Calculated properties

Task: estimate the CCSD(T) with measured sublimation enthalpies and rev-vdW-DF2's formation energy of the solid result for the balanced reaction MoO2Br2(g) + 5/2 SiH4(g) → MoSi2(s) + 1/2 SiBr4(g) + 3 H2(g) + 2 H2O(g).
Answer: reaction enthalpy at 298 K -3.98 eV

Task: estimate the ωB97M-V with measured sublimation enthalpies result for the reaction Ir(CH2CHCHCH2)Cp(g) + 4/3 O3(g) → Ir(s) + CpH(g) + 5/6 CH2CHCHCH2(g) + 2/3 CO2(g) + 4/3 O2(g) (remark: this method missed its lab check).
Answer: reaction enthalpy at 298 K -5.62 eV

Task: estimate the ωB97M-V with measured sublimation enthalpies result for the WBr5 + Zn(C2H5)2 reaction WBr5(g) + 5 Zn(C2H5)2(g) → W(s) + 5 Zn(C2H5)Br(g) + 5 C2H4(g) + 5/2 H2(g) (remark: this method missed its lab check).
Answer: reaction enthalpy at 298 K -2.15 eV